the reaction dmap* → CH3N(CH3)CH2CH(CH2)O* + H* on Al-terminated θ-CuAl2(001), dmap: 1-dimethylamino-2-propoxide | rev-vdW-DF2 | C-H bond length in the transition state (breaking bond) 1.62 angstrom | absolute value of the transition-state imaginary frequency, frozen slab 1227 1/cm | net charge on the adsorbate at the saddle point (Bader partitioning) -1.78 e | E_ZPE(TS) − E_ZPE(IS) -0.23 eV
TiAl3-type TaGa3, r2SCAN structure | r2SCAN + SOC + Boltzmann transport with a constant mean free path (remark: not checked against measurements) | transverse orbital magnetoresistance Δρ/ρ at Bλ = 100 T nm (averaged over three axes) 3.5 % | transverse orbital magnetoresistance Δρ/ρ at Bλ = 1000 T nm (averaged over three axes) 120 % | relative resistivity change from orbital motion in a longitudinal magnetic field, averaged over three axes at Bℓ = 100 T nm 1.2 % | relative resistivity change from orbital motion in a longitudinal magnetic field, averaged over three axes at Bℓ = 1000 T nm 16 %
clean Al(110) surface after uptake of 4.4 Cl atoms/nm², removal of one surface atom as AlCl(g), 0.90 nm² cell | r2SCAN+rVV10 (remark: not checked against measurements; an upper bound) | lowest removal energy found among the sites, with any ligands supplied by the surface 2.51 eV
reaction Hf(cyclo[CCHCHCHCH])* → Hf* + cyclo[CCHCHCHCH]* on Hf/N-terminated HfN(100) | rev-vdW-DF2 (remark: this method missed its lab check; the program warned about an electronic state; DFT didn't follow the whole path) | forward activation barrier from the adsorbed reactant 1.96 eV
nonpolar layered hexagonal AlN with its layers held flat and beryllium substituting for 4.17% of the cations and oxygen for 4.17% of the anions, stress-free, one quasi-random Al46Be2N46O2 cell | r2SCAN+rVV10 | volume per cation 19.22 Å³ | lattice parameter ratio c/a 1.256
orthorhombic TiSi (titanium monosilicide) (Pnma, no. 62), (110)-oriented surface, outer planes as cut: Si/Ti/Ti/Si at depths of 0.0/0.4/0.9/1.3 Å, axes: 6.5 × 3.6 × 5.0 Å | optB88-vdW//rev-vdW-DF2 (remark: not checked against measurements) | vacuum work function 4.50 eV
free-standing HfO2 slab (parent phase: monoclinic P21/c, orientation: (001), cation layers: 6), 2×1 cell, bare, doped with 2 Al for Hf and 1 O vacancy per 53 Å² cell, dopants in the outermost cation layer | r2SCAN+rVV10 (remark: this method missed its lab check) | solute segregation energy E_segr from the film's mid-thickness (negative for favourable segregation) -1.285 eV per Al
a-In–Ga–Zn–O with cation ratio In:Ga:Zn = 2:1:1, interstitial H (charge 0; with a neutral H atom or a hole on O) | r²SCAN (remark: not checked against measurements; a learned potential made the glass; such forms are almost never the stable ones; some sites ionize in HSE06) | standard deviation σ of the entire electron paramagnetic resonance spectrum due to indium, gallium and hydrogen hyperfine splittings, mean of 5 sites 28.3 mT | square root of the second central moment of the full In, Ga and H EPR hyperfine pattern, minimum over 5 sites 18.5 mT | square root of the second central moment of the full In, Ga and H EPR hyperfine pattern, maximum over 5 sites 59.6 mT | SD (1σ) of the rms width of the whole EPR hyperfine pattern (In, Ga and H nuclei, 5 sites) 17.6 mT